DFT results

Within r2SCAN+rVV10, amorphous Ge–Te–Se (33 at.% Ge, 35 at.% Te and 32 at.% Se) (remark: a learned potential made the glass; this method failed its lab check; its conductivities tend to be low) is found to have a k_AF (T = 600 K) of 0.136 W/mK.

a-Si–C–N–H (26 at.% Si, 45 at.% C, 7 at.% N and 22 at.% H, 2.226 g/cc) was studied in r2SCAN+rVV10 (remark: a learned potential made the glass; this method failed its lab check; its conductivities tend to be low), where its k_AF (T = 600 K) equals 1.12 W/mK.

amorphous indium aluminum silicon oxide (Al/(In+Al+Si) = 0.13, Si/(In+Al+Si) = 0.09) was studied in r2SCAN+rVV10 (remark: a learned potential made the glass; this method failed its lab check; its conductivities tend to be low), where its k_AF (T = 600 K) equals 0.817 W/mK.

Within r2SCAN+rVV10, amorphous Ge–Se–S (32 at.% Ge, 63 at.% Se and 5 at.% S) (remark: a learned potential made the glass; this method failed its lab check; its conductivities tend to be low) is found to have a k_AF (T = 100 K) of 0.132 W/mK, a k_AF (T = 150 K) of 0.143 W/mK, a k_AF (T = 200 K) of 0.148 W/mK, a k_AF (T = 250 K) of 0.150 W/mK, a k_AF (T = 400 K) of 0.154 W/mK and a k_AF (T = 500 K) of 0.155 W/mK.

Within r2SCAN+rVV10, amorphous Si72Y28 oxynitride with 52% N (remark: a learned potential made the glass; this method failed its lab check; its conductivities tend to be low) is found to have a k_AF (T = 100 K) of 0.397 W/mK, a k_AF (T = 150 K) of 0.582 W/mK, a k_AF (T = 200 K) of 0.718 W/mK, a k_AF (T = 250 K) of 0.819 W/mK, a k_AF (T = 400 K) of 0.998 W/mK and a k_AF (T = 500 K) of 1.06 W/mK.

Within r2SCAN+rVV10, amorphous Ga–Ge–As–Se (20 at.% Ga, 25 at.% Ge, 6 at.% As and 49 at.% Se) (remark: a learned potential made the glass; this method failed its lab check; its conductivities tend to be low) is found to have a k_AF (T = 600 K) of 0.226 W/mK.

Within r2SCAN+rVV10, amorphous B–N (54 at.% B and 46 at.% N, 2.716 g/cc) (remark: a learned potential made the glass; this method failed its lab check; its conductivities tend to be low) is found to have a k_AF (T = 600 K) of 2.83 W/mK.

Within r2SCAN+rVV10, amorphous SiSrAlZrOx (Si:Sr:Al:Zr = 28:26:23:23) (remark: a learned potential made the glass; this method failed its lab check; its conductivities tend to be low) is found to have a k_AF (T = 100 K) of 0.379 W/mK, a k_AF (T = 150 K) of 0.506 W/mK, a k_AF (T = 200 K) of 0.594 W/mK, a k_AF (T = 250 K) of 0.656 W/mK, a k_AF (T = 400 K) of 0.760 W/mK and a k_AF (T = 500 K) of 0.794 W/mK.